Calculated properties

Pd3Mn2 in I4/mmm, tetragonal | r2SCAN | K_0: 147 GPa
tetragonal CaTiO3 in I4/mcm, (100) surface | r2SCAN+rVV10 | surface energy σ: 1.37 J m⁻²
V6GeSi(210) surface in Pm-3, cubic | r2SCAN | surface energy σ: 2.52 J m⁻²
zinc blende AlP, vanadium-on-aluminum substitution | the study of a defect (r2SCAN, along one configuration coordinate) | full width at half maximum of the defect emission at 300 K: 0.27 eV | HR factor of the defect: 4.4
Ga3Zn3Mg10(10-12) surface in P-62m, hexagonal | r2SCAN (remark: on (10−12), next to Mg and Zn) | r2SCAN E_act for surface dissociation of H2 (gas-phase initial state): 0.807 eV | final-state energy for H2 dissociation onto adjacent sites (r2SCAN): -0.27 eV | r2SCAN transition-state energy for H2 dissociation: 0.81 eV
Pt3In7 in Im-3m, (111) surface, slab: large | BEEF-vdW, on RPBE's structures | E_ads(H) from BEEF-vdW: 0.15 eV | BEEF-vdW-computed energy of adsorption for CH3: 0.95 eV | BEEF-vdW adsorption energy difference E_ads(H) − E_ads(CH3): -0.80 eV
Co3Nb3C in Fd-3m, cubic | PBEsol | modulus of elasticity in shear: 131 GPa | modulus of elasticity: 335 GPa
AlFe(210) surface in P4/mmm, tetragonal | r2SCAN | surface energy σ: 2.06 J m⁻²
ScCu16La7O32 in C2, monoclinic | HSE06 | ΔE_f: -1.66 eV per atom
Na4Ti5O12 in C2/m | r2SCAN | ΔE_f: -2.89 eV per atom
Ir5CoSc2B2(100) surface in P4/mbm, tetragonal, ISPIN = 1 | r2SCAN | surface energy σ: 2.55 J m⁻²
Y4C5(201) surface in Pbam, orthorhombic | r2SCAN | E_vac − E_F: 2.43 eV
Sn3RhCa3 in C2/m, monoclinic | r2SCAN | ρ: 5.13 g/cc | ΔE vs. competing phases: 2 meV per atom | cohesive energy (E_coh): 3.82 eV per atom | DOS at the Fermi level: 0.45 per eV per atom
W2N in P63/mmc, hexagonal, Ta at infinite dilution | r2SCAN | dissolution energy of tantalum: -0.86 eV | solution enthalpy ΔH_sol of Ta at the solid solubility limit: 0.93 eV | change in supercell volume due to one Ta atom: 1.9 Å^3
2H-NiBaO3 in P63/mmc, hexagonal | r2SCAN+U+rVV10 | ΔE_f: -1.89 eV per atom
chalcopyrite SnMgAs2(110) surface, sites: 1 | the study of adsorption in the RPA (on RPBE's orbitals and r2SCAN+rVV10's structures) | H adsorption energy (RPA): 0.04 eV
Sr2MgTeO6 in C2/m, (20-1) surface | r2SCAN+rVV10 | surface energy σ: 1.62 J m⁻²
CdHg2Mg2Se5 in I-4m2, tetragonal | DD-r2SCANH with spin-orbit coupling | calculated energy gap: 1.48 eV
HfMgNa2O4 in P2/m, monoclinic | G0W0 with spin-orbit coupling | calculated energy gap: 6.86 eV
GaNi3 in P63/mmc, hexagonal | r2SCAN | volume per atom: 11.1 A^3/atom
MnTiSi2 in Pbam, orthorhombic | r2SCAN | K_0: 156 GPa
Ga2GeSe(110) surface in I-42d, tetragonal | r2SCAN+rVV10 | electron affinity χ from a semilocal functional: 4.22 eV | semilocal ionisation potential IP = E_vac − E_V: 5.11 eV
NiTmC2 in Amm2, orthorhombic | r2SCAN | ΔE_f: -0.47 eV per atom
Ba2KO in Cmme, orthorhombic, ISPIN = 1 | r2SCAN+rVV10 | volume per atom: 54.6 A^3/atom
Bi3GaS6 in Cmc21 | HSE06 | calculated energy gap: 2.14 eV
AlAs | r2SCAN+rVV10 | ρ: 3.72 g/cc | cohesive energy (E_coh): 4.01 eV per atom; vs experimental value: density 3.76 g/cm³ (cubic, 300 K), cohesive energy 3.78 eV per atom
Ni7SrGe12O32 in Cm, monoclinic | r2SCAN+U (remark: the magnetic order is undecided) | total magnetic moment per atom: 0.04 μB per atom
YPt5As in P4/mmm, (001) surface | BEEF-vdW, on RPBE's structures | BEEF-vdW-computed energy of adsorption for CO: -1.16 eV
Sc5Sb2 in Cmcm, orthorhombic, compare: mixture | RPBE | V_0 (RPBE): 24.33 A^3/atom | formation energy computed using the RPBE functional: -0.633 eV per atom | largest atomic magnetic moment calculated with the RPBE functional: 0.25 Bohr magnetons
GaLi3F6 in R3, rhombohedral | r2SCAN | ΔE_f: -3.09 eV per atom
CuPtNa in Imma, orthorhombic | r2SCAN+rVV10 | modulus of elasticity in shear: 52 GPa | modulus of elasticity: 134 GPa
Co21Ta2B6 in Fm-3m, cubic | r2SCAN | total magnetic moment per atom: 0.86 μB per atom